Calculated properties

According to PET-MAD-S 1.6+D3(BJ) (machine-learned potential), Na3H2At [I4/mmm] has a softest optical mode frequency at q = 0 (negative if unstable) of 69.18 1/cm.

According to HSE06+D3, SiF4 [I-43m] has a softest optical mode frequency at q = 0 (negative if unstable) of 108.3 1/cm.

According to r2SCAN, TiIr2 [Cmmm] has a softest optical mode frequency at q = 0 (negative if unstable) of 85.97 1/cm.

According to GFN1-xTB (tight binding), delta-TiN (-2% biaxial strain in the (111) plane) has a softest optical mode frequency at q = 0 (negative if unstable) of 304.3 1/cm.

At the PBEsol level, Mg7S2Se3Te2 [R3m] shows a softest optical mode frequency at q = 0 (negative if unstable) of 22.07 1/cm.

At the SevenNet-0 (machine-learned potential) level, CdAl4P4Te [R3m] (+1% uniaxial strain along [11-20]) shows a softest optical mode frequency at q = 0 (negative if unstable) of 30.66 1/cm.

At the rVV10 level, In2Br4ICl [Cm] shows a softest optical mode frequency at q = 0 (negative if unstable) of 47.67 1/cm.

At the r2SCAN level, Zn4STe3 [P3m1] shows a softest optical mode frequency at q = 0 (negative if unstable) of 35.78 1/cm, a lattice thermal conductivity (κ_xx + κ_yy + κ_zz)/3 at 300 K of 6.272 W/mK, a κ_lat ⊥ c at 300 K of 6.380 W/mK, a lattice thermal conductivity parallel to c (300 K) of 6.056 W/mK and an isotopically pure lattice thermal conductivity κ_pure at 300 K, averaged over x, y and z of 6.422 W/mK.

At the PBEsol level, KRbMg3GeP4 [P2] (+2.4% uniaxial strain along [001], other dimensions held) shows a softest optical mode frequency at q = 0 (negative if unstable) of 46.39 1/cm.

According to PBEsol, AlHBr [C2/m] (on the lattice of InHBr) has a softest optical mode frequency at q = 0 (negative if unstable) of -98.91 1/cm, a one-third of the trace of the high-frequency dielectric tensor of 5.093 and a long-wavelength refractive index n_∞ averaged over polarisation directions of 2.257.

According to HSE06, CoIn2 [P4/mmm] has a softest optical mode frequency at q = 0 (negative if unstable) of 78.21 1/cm.

At the SevenNet-0 (machine-learned potential) level, LaZnAl [Imm2] (+2% biaxial strain in the (001) plane, other dimensions held) shows a softest optical mode frequency at q = 0 (negative if unstable) of 41.74 1/cm.

At the PBEsol level, beta-HfMo2O8 [C2/c] (+1.5% uniaxial strain along [100]) shows a softest optical mode frequency at q = 0 (negative if unstable) of 61.64 1/cm.

According to vdW-DF, Pd4Si [Cmmm] has a softest optical mode frequency at q = 0 (negative if unstable) of 78.62 1/cm.

At the HSE06 level, Li5Ni [P-62m] shows a softest optical mode frequency at q = 0 (negative if unstable) of 111.3 1/cm.

According to r2SCAN, MgZnSeS [P1] (+2.4% biaxial strain in the (001) plane) has a softest optical mode frequency at q = 0 (negative if unstable) of 64.65 1/cm, a one-third of the trace of the high-frequency dielectric tensor of 5.182 and a long-wavelength refractive index n_∞ averaged over polarisation directions of 2.276.